Calculations on a shorted capacitor of polar (Pca21) Hf0.5Zr0.5O2 (001) between Mo(110) electrodes (8 cation planes thick, ordered alloy, bcc Mo strained to fit the film, abrupt single-domain model, polarization counted from cubic fluorite, with Ti in place of the metal of the electrode's first plane at its top interface, polarized away from the top interface) with LDA on r²SCAN+rVV10 geometries (remark: not checked against measurements) yield a shift in the top-interface electron SBH from the unmodified interface's of -0.42 eV.
With r²SCAN+rVV10 on rev-vdW-DF2 geometries, we obtain for an ordered monolayer of the thiol C11H25NS (R-SH → RS* + H*, R = 11-aminoundecyl, H* on a surface anion) on bare monoclinic ZrO2(-111) (4.51 molecules per nm², 2 per cell) (remark: not checked against measurements; protons moved, so the layer isn't quite the equation's product) a monolayer formation energy per molecule from the uncoated substrate and the vapor (negative values favorable) of -2.22 eV.
Calculations on an extra Zr atom in amorphous W64B20N16 (relaxed from the largest voids, mean over sites) with r2SCAN meta-GGA (remark: a learned potential made the glass) yield an electrons lost by Zr at its resting site (Bader analysis) of 1.72 e, a Zr Bader volume at the local minimum of 11.7 Å^3, a local magnetic moment of Zr in the relaxed position of 0 Bohr magnetons and a nearest-neighbor distance of Zr in the relaxed structure of 2.14 Å.
Calculations on the band of the bend of CH bonded to two C and Ru (mixed with the C-C stretch of CH bonded to two C and Ru; the 2nd highest in wavenumber of 4 such; 2 modes per cell) at the reacting site before the step O-H* + O-Ru(C5H5)* → (O)2Ru* + CpH (earlier: RuCp2 binds at O-H and loses Cp as CpH) on OH-terminated amorphous SiO2 (4.1 OH nm⁻²) (1.5 nm² cell) with r²SCAN+rVV10 (remark: such values missed their lab check in r2SCAN+rVV10; one small patch, and a learned potential made the glass) yield a minimum harmonic wavenumber among the band's modes of 1060 cm-1 and a harmonic frequency ω of the band's highest-frequency mode of 1069 cm-1.
With PBEsol ΔSCF on r²SCAN+rVV10 geometries, we obtain for a C atom (bonded to H, 2 C and Ru; one of 5 alike) of intact adsorbed RuCpEt(CO)2 on adsorbate-free Cu(111) (coverage 1.14 per nm²) (remark: its lab check passed, but had no case like this; a charge-transfer final state, so the main line may lie higher) a C 1s binding energy (referenced to the Fermi level, calibrated to one measured line) of 285.31 eV.
With r2SCAN meta-GGA, we obtain for F on O's site next to Si on Y's site in cubic Y2O3 (Ia-3) (charge -1, C1 symmetry) an interatomic distance d_Si–O from the defect Si, averaged over 2 adjacent O atoms of 1.711 Å, an interatomic distance d_F–Y from the defect F, averaged over 2 adjacent Y atoms of 2.202 Å and a total spin magnetic moment of 1 Bohr magnetons.
Calculations on Zn substituting for Al at the coincidence interface of Al-terminated θ-CuAl2(001) with two sheets of graphene (one solute atom per 1.08 nm², matched at 3:20 surface cells, rotated by 15°, graphene strained by 3.5% and -0.4%) with rev-vdW-DF2 (remark: the same calculation in r2SCAN missed its lab check; an idealized interface, with no sites tried inside the graphene) yield a solute-induced change in the work of separation per solute atom in the Rice-Wang model, solute on the CuAl2 side after fracture (negative = embrittling) of -0.02 eV.
Calculations on Ni(CH2CHCH2)2 adsorbed on the mixed aluminum/nickel-terminated (110) face of NiAl already covered with 5.3 C2H5 species per square nanometer (0.94 nm² cell) with rev-vdW-DF2 (remark: the layer has a lower arrangement that the search missed) yield a Bader net charge Q_ads of 0.01 e, a work function shift upon adsorption of -0.17 eV and a highest harmonic wavenumber of the adsorbate of 3111 cm-1.
With RPBE//rev-vdW-DF2, we obtain for CH3CH2OH* dissociation to CH3CHOH* + H* on (CH3)3CN/Mo(110) with 2.9 (CH3)3CN species/nm² (1.75 nm² cell) (remark: any barrier to entering the layer is left out) a transition-state energy relative to the gas-phase reactant of 1.63 eV.
Calculations on a Ga atom (with a share of the trapped electrons; neighbours O at 1.84, 1.92 and 1.98 Å; nearest metal In at 2.86 Å; 1.84 Å from the defect) at an O vacancy holding one H (charge -1; as H on metal; the missing O was bonded to 2 In, 1 Ga and 1 Zn; nearest metals Ga at 1.8 Å, In at 2.1 Å, In at 2.2 Å, Zn at 2.2 Å and In at 3.5 Å) in amorphous 5:1:3 indium-gallium-zinc oxide with r2SCAN meta-GGA (remark: a learned potential made the glass; it may ionize in a larger cell; metals trap two of the electrons, and in HSE06 such forms are almost never as stable as charge +1) yield an increase in s-electron count within the atomic sphere relative to the same atom without the defect of 0.09.
With HSE06 hybrid DFT, we obtain for the H_{i}-O_{i} complex in monoclinic HfO2 (P21/c) (net spin 1 μB at charge +2 and 0 μB at charge +1, in a metastable form at charge +1) (remark: the pair isn't bound at some charges; one charge is only metastable; such values missed their lab check) a Franck–Condon relaxation energy in charge state +1 after a vertical transition from charge state +2 of 1.66 eV.
Calculations on an O atom (bonded to 1 In and 3 Zn; 2.74 Å from the defect) at an O vacancy holding one H (charge +1; as H on metal; the missing O was bonded to 2 In and 2 Zn; nearest metals Zn at 1.9 Å, In at 2.1 Å, In at 2.2 Å, Zn at 2.7 Å and Zn at 3.4 Å) in amorphous oxide of In and Zn in the atomic ratio 1:2 with r2SCAN meta-GGA (remark: such values missed their lab check; a learned potential made the glass; includes a lasting rearrangement of the glass; the sign means little, as η is near 1) yield a ¹⁷O quadrupole coupling constant (C_Q) of -1.85 MHz and an asymmetry parameter η of the electric field gradient tensor of 1.
With r²SCAN on r²SCAN+rVV10 geometries, we obtain for reacted OH (split into O (on Ta) and H (on Ta)) on adsorbate-free Ta(110) (coverage 0.81 per nm²) (remark: other products may be lower) a surface work function in the presence of the adsorbate of 4.77 eV.
Calculations on 6-layer MoS2 in AbA CaC BcB CaC AbA BcB stacking (sites lettered from the bottom, anions in capitals) with DFT-LDA (remark: not checked against measurements) yield an interlayer distance between the facing atomic planes of layers 1 and 2 from the bottom of 2.889 Å, an interlayer distance between the facing atomic planes of layers 2 and 3 from the bottom of 2.896 Å, an interlayer distance between the facing atomic planes of layers 3 and 4 from the bottom of 2.897 Å, an interlayer distance between the facing atomic planes of layers 4 and 5 from the bottom of 2.894 Å and an interlayer distance between the facing atomic planes of layers 5 and 6 from the bottom of 2.889 Å.
Calculations on N2O* → N2* + O* on Ru(0001) precovered with 1.3 hfac nm⁻² (1.59 nm² cell, hfac: hexafluoroacetylacetonate) with harmonic transition-state theory on r²SCAN+rVV10//rev-vdW-DF2 (remark: the same calculation in rev-vdW-DF2 missed its lab check on clean surfaces' barriers) yield a log10(kf/s⁻¹) at 200 °C of 11.2, a log10(kf/s⁻¹) at 300 °C of 11.4, a log10(kf/s⁻¹) at 400 °C of 11.6, a log10 kb (s⁻¹ per site, unit coverages) at 300 °C of -16.9 and a log₁₀ of the reaction probability per gas-surface collision at 300 °C, without blocking by the layer of 0.0.
Calculations on the C_{Si}-Ga_{Si} complex in 4H-SiC (4H polytype, charge -1, Cs symmetry, local vibrational mode: the 4th highest of 4, mainly a stretch of C-C, in a phonon gap) with r2SCAN meta-GGA yield a fraction of the mode's kinetic energy on one C atom 1.69 Å from the defect C (larger fraction of 2 such atoms) of 0.42, a mode localisation by kinetic energy fraction on the more weakly participating of 2 C neighbours 1.69 Å from the defect's C of 0.18 and a fractional contribution of the defect's carbon atom to the kinetic energy of the mode of 0.12.
Calculations on Be on Zr's site in HfZrO4 (Cmmm) with r²SCAN with HSE06 band edges yield a zero-phonon line (ZPL) for electron capture at q = +2 of 4.00 eV, a reorganisation energy λ for electron capture by a centre of charge +2 of 3.13 eV, an average phonon energy for electron capture in charge state +2 of 48 meV, a lower-bound estimate of the Huang–Rhys parameter S for electron trapping in charge state +2 of 65.1 and a classical activation energy for non-radiative electron capture by a centre of charge +2 of 0.06 eV.
Calculations on a Zn atom (bonded to 5 O; 3.14 Å from the defect) at an O vacancy holding two H (charge 0; as two H on metals; the missing O was bonded to 1 In and 3 Zn; nearest metals In at 2.0 Å, Zn at 2.1 Å, Zn at 2.1 Å, Zn at 2.3 Å and In at 3.3 Å) in amorphous oxide of In and Zn in the atomic ratio 1:3 with HSE06 on r²SCAN geometries (remark: such values missed their lab check; a learned potential made the glass; the sign means little, as η is near 1) yield a ⁶⁷Zn quadrupole coupling constant (C_Q) of -11.8 MHz.
Calculations on oxygen vacancy (V_O) in a-In2O3 (180-atom sample no. 7) with HSE06 + transition-state theory with r²SCAN prefactors (remark: a learned potential made the glass; not checked against measurements; corrected for the glass's own relaxation) yield a log D0 (base 10, D0 in cm²/s) from the Arrhenius relation D = D0 exp(-Ea/kT), q = +2, 100 to 400 °C of 0.4.
With harmonic transition-state theory on rev-vdW-DF2, we obtain for the reaction CH2* → CH* + H* on Al/Rh-terminated RhAl(110) precovered with 5.9 Al(CH3) per nm² (1.01 nm² cell) (remark: this method missed its lab check on clean surfaces' barriers; an adsorbed state may be short-lived; the surface itself rearranges; only an estimate, as no saddle converged) a log10 kb (s⁻¹ per site, unit coverages) at 300 °C of 5.0.
Calculations on GaAlAs2 (P-4m2) doped with zinc to 6.8×10²⁰ cm⁻³ (6.25% of the gallium sites) (ordered alloy, periodic array of neutral dopants, at the undoped r2SCAN lattice, no spin-orbit coupling) with HSE06 on r²SCAN geometries (remark: not checked against measurements) yield a hole Fermi energy Ev − EF of the undoped host at equal hole density in the rigid-band approximation of 0.188 eV and a g(EF) of the undoped host in the rigid-band model at equal hole concentration of 5.7e+21 per eV per cm³.
With r2SCAN meta-GGA, we obtain for an O atom (bonded to 3 In; 3.26 Å from the defect) at interstitial H (charge +1; as a hydroxyl; nearest metals In at 2.6 Å, In at 2.7 Å, In at 2.8 Å, In at 2.9 Å and Ga at 3.1 Å) in amorphous 4:2:3 indium-gallium-zinc oxide (remark: not checked against measurements; a learned potential made the glass; without the cell's charged background, about 0.2 eV higher per unit of positive charge; with the core hole its sign may differ) an O 1s XPS binding energy shift (initial-state approximation) referenced to the mean of all O sites in the defect-free film of 0.34 eV and an initial-state oxygen 1s core-electron binding energy minus that of the same atom without the defect of 0.36 eV.
Calculations on the reaction of HF with SiF3–N(CH3)SiH3 (model compound for SiCN) that cleaves the Si–N linkage in aqueous solution (3 further explicit waters, etchant at 1 mol/L, associative path) with B3LYP-D4/C-PCM (remark: this method missed its lab check; ωB97M-V's Si-N barriers are far below those from measured etch rates) yield a Gibbs free energy increase at 25 °C between the two points that define the ωB97M-V barrier of 42.0 kJ/mol.
Calculations on gaseous SnMe3(NHtBu) (name: (tert-butylamido)trimethyltin) with G0W0@ωB97X-D3(BJ)//ωB97X-D3(BJ) (remark: not checked against measurements) yield an EB of occupied level 14 (numbered from the HOMO, degenerate levels grouped) of 22.4 eV, an EB of occupied level 15 (numbered from the HOMO, degenerate levels grouped) of 23.7 eV and an EB of occupied level 16 (numbered from the HOMO, degenerate levels grouped) of 26.8 eV.